Calculated properties

formula; symmetry; method; result
yttrium silver titanium oxide (YAg₃Ti₄O₁₂); Im3̄, No. 204; r2SCAN; "slope of ln(magnetic moment) vs. ln(volume) 0.34; bulk modulus under hydrostatic loading 213 GPa"
Sc₂Sn intermetallic; Pnma, No. 62; r2SCAN; minimum scandium–tin bond distance d_min 2.97 Å
lithium copper chromium oxide (Li₄Cu₃CrO₈); R3̄m, No. 166; r2SCAN; atomic volume 8.6 Å³/atom
zinc indium selenide (Zn₃In₂Se₆); R3, No. 146; r2SCAN+rVV10; electron band mass 0.15 m0